Simulation summary

clean AlN(10-10), recoil ejection of N from the surface, kick along the outward normal to the N atom, which has 3 N-Al bonds to the surface and is outermost, 0.93 nm² cell at 0 K, one trajectory after a recoil of 11.28 eV / r²SCAN molecular dynamics / E_⊥(N) at t = 51.02 fs: 1.32 eV / E_⊥(N) at t = 61.87 fs: 1.08 eV / E_⊥(N) at t = 75.2 fs: 0.93 eV